{"formula": "Cu2Ga2GeO6", "sg": "C2/m", "case": "at 9 GPa", "xc": "DFT (r2SCAN)", "lowest optical phonon at the zone centre (negative if imaginary) [cm⁻¹]": 84.64}
{"formula": "Pd3NiSi2", "sg": "P-4m2", "xc": "PET-OMat-S (machine-learned potential)", "volume [Å³/atom]": 14.9}
{"formula": "Li3AgBr2", "sg": "I4/mmm", "xc": "DFT (r2SCAN)", "formation energy [eV/atom]": -1.11}
{"formula": "Sc2Se2Te", "sg": "Immm", "case": "+1.5% biaxial strain in the (100) plane", "xc": "DFT (r2SCAN)", "volume [Å³/atom]": 27.8}
{"formula": "In4Al2PSb5", "sg": "P3m1", "case": "+3% biaxial strain in the (0001) plane, other dimensions held", "xc": "DFT-PBEsol", "lowest optical phonon at the zone centre (negative if imaginary) [cm⁻¹]": 24.60}
{"formula": "NaAlSe2", "sg": "I-42d", "xc": "DFT (r2SCAN)", "lattice constant a [Å]": 6.598, "lattice constant c [Å]": 9.616, "density [g/cm³]": 3.298, "mean distance to the nearest neighbour [Å]": 2.517, "mean distance from Na to its 4 nearest neighbours [Å]": 2.897}
{"formula": "TiTaWPt", "sg": "P4mm", "xc": "DFT-PBEsol", "calculated band gap [eV]": 0.00}
{"formula": "BaCuScSe3", "sg": "P21/m", "xc": "HSEsol", "calculated band gap [eV]": 1.14}